Computed values

[GGA-PBEsol] CuAuF6 in R-3, #148: lowest zone-centre optic mode frequency (negative when imaginary) = 71.71 cm⁻¹
[HSE] CuHfSc2 in P4/mmm, #123: lowest zone-centre optic mode frequency (negative when imaginary) = 60.01 cm⁻¹
[MACE-MPA-0 (machine-learned potential)] CoPd7 in I4/mmm: lowest zone-centre optic mode frequency (negative when imaginary) = 95.75 cm⁻¹
[MACE-MPA-0 (machine-learned potential)] CuBC4N4 in P-43m, #215, uniaxially strained by -4.5% along [001], zero transverse strain: lowest zone-centre optic mode frequency (negative when imaginary) = 71.01 cm⁻¹